Calculated properties

BaV8O16 (P-1, no. 2) by r2SCAN+U → mass density 4.57 g cm⁻³, energy above the convex hull of competing phases 5 meV per atom
YPS4 (I4_1/acd, no. 142) by r2SCAN+rVV10 → mass density 3.05 g cm⁻³, energy above the convex hull of competing phases -101 meV per atom, cohesive energy of the solid 4.60 eV per atom
La2Pd5Cu5 (Pmmm, no. 47) by r2SCAN → mass density 9.24 g cm⁻³, energy above the convex hull of competing phases 9 meV per atom, cohesive energy of the solid 4.49 eV per atom, DOS at EF 0.31 per eV per atom
NiAgBi2 (P-3m1) by r2SCAN+rVV10 → mass density 10.96 g cm⁻³, energy above the convex hull of competing phases 40 meV per atom, cohesive energy of the solid 3.26 eV per atom, DOS at EF 0.36 per eV per atom
Na2PO3 (C2/m, no. 12) by r2SCAN → mass density 2.67 g cm⁻³, energy above the convex hull of competing phases 32 meV per atom, cohesive energy of the solid 4.62 eV per atom
Mg3BiSb (P3m1) by r2SCAN+rVV10 → mass density 5.02 g cm⁻³, energy above the convex hull of competing phases 6 meV per atom, cohesive energy of the solid 2.55 eV per atom
Ca2SnO4 (Pbam, no. 55) by r2SCAN+rVV10 → mass density 4.84 g cm⁻³, energy above the convex hull of competing phases -24 meV per atom, cohesive energy of the solid 5.56 eV per atom
Sc4Ge3 (I-43d) by r2SCAN+rVV10 → mass density 4.74 g cm⁻³, energy above the convex hull of competing phases -2 meV per atom, cohesive energy of the solid 5.10 eV per atom, DOS at EF 0.11 per eV per atom
Ag2HgSnTeS3 (Cm, no. 8) by r2SCAN+rVV10 → mass density 6.05 g cm⁻³, energy above the convex hull of competing phases 49 meV per atom, cohesive energy of the solid 3.03 eV per atom
Ho2Al3Si2 (C2/m, no. 12) by r2SCAN → mass density 5.93 g cm⁻³, energy above the convex hull of competing phases -7 meV per atom, DOS at EF 0.27 per eV per atom
DyMn2O6 (P-31m) by r2SCAN → mass density 6.10 g cm⁻³, energy above the convex hull of competing phases 61 meV per atom, DOS at EF 0.63 per eV per atom
GdAg3Br6 (C2, no. 5) by r2SCAN+rVV10 → mass density 5.69 g cm⁻³, energy above the convex hull of competing phases 23 meV per atom, cohesive energy of the solid 3.34 eV per atom
RbSc3S4 (P6_3/mmc, no. 194) by r2SCAN+rVV10 → mass density 3.52 g cm⁻³, energy above the convex hull of competing phases 11 meV per atom, cohesive energy of the solid 5.31 eV per atom, DOS at EF 0.44 per eV per atom
ZrTiTe4 (P2/m, no. 10) by vdW-DF3-opt2 → mass density 6.44 g cm⁻³, energy above the convex hull of competing phases 12 meV per atom, DOS at EF 0.43 per eV per atom
Ti6HgTl (Pm-3, no. 200) by r2SCAN → mass density 8.12 g cm⁻³, energy above the convex hull of competing phases 2 meV per atom, cohesive energy of the solid 3.94 eV per atom, DOS at EF 0.52 per eV per atom
HfZr2Ir3 (Immm, no. 71) by r2SCAN → mass density 14.36 g cm⁻³, energy above the convex hull of competing phases 0 meV per atom, cohesive energy of the solid 7.54 eV per atom, DOS at EF 0.30 per eV per atom
CdNi7Ge12O32 (Cm, no. 8) by r2SCAN+U → mass density 5.86 g cm⁻³, energy above the convex hull of competing phases 78 meV per atom
LaPO (P21/m) by r2SCAN → mass density 4.91 g cm⁻³, energy above the convex hull of competing phases 47 meV per atom, cohesive energy of the solid 5.90 eV per atom
α-FeSO4 by r2SCAN+U → mass density 3.61 g cm⁻³, energy above the convex hull of competing phases -64 meV per atom; vs measured: density 3.65 g/cm³ (α, CrVO4 type, powder, X-ray density)
Pb3Ge (P-4m2, no. 115) by r2SCAN+rVV10 → mass density 7.98 g cm⁻³, energy above the convex hull of competing phases 282 meV per atom, cohesive energy of the solid 3.06 eV per atom, DOS at EF 0.22 per eV per atom
Ca2ZnAsN (P4/mmm, no. 123) by r2SCAN → mass density 4.21 g cm⁻³, energy above the convex hull of competing phases 88 meV per atom, cohesive energy of the solid 3.62 eV per atom, DOS at EF 0.06 per eV per atom
ScPtP (Pnma, no. 62) by r2SCAN → mass density 9.50 g cm⁻³, energy above the convex hull of competing phases -10 meV per atom, cohesive energy of the solid 5.72 eV per atom, DOS at EF 0.05 per eV per atom
A15 Nb3Ga by r2SCAN → mass density 8.40 g cm⁻³, energy above the convex hull of competing phases 45 meV per atom, cohesive energy of the solid 5.77 eV per atom, DOS at EF 1.55 per eV per atom
TlAl7Si16O40(O2)4 (P1, no. 1) by r2SCAN+rVV10 → mass density 3.02 g cm⁻³, energy above the convex hull of competing phases 113 meV per atom, cohesive energy of the solid 6.15 eV per atom